DFT results

| crystal | case | functional | N-N distance at the transition state (a bond that the reaction breaks) [Å] | lower bound on the transition state's imaginary frequency [cm-1] |
|---|---|---|---|---|
| clean (110) surface of tungsten | reaction triazole → C2H3N3* (with its ring open; triazole = 1,2,4-triazole), 1.13 nm² cell | r²SCAN+rVV10 | 1.90 | 447 |